Computed values

Task: estimate the DFT (r2SCAN) result for the (041) surface of SmAu4Si2 (space group Cmmm, no. 65).
Answer: surface energy 0.94 J/m2

Q: What does DFT (r2SCAN) give for the (112) facet of Hf<sub>2</sub>Pt<sub>2</sub>Cu<sub>2</sub>InAl (space group P-4m2, no. 115)?
A: The surface energy is 1.64 J/m2.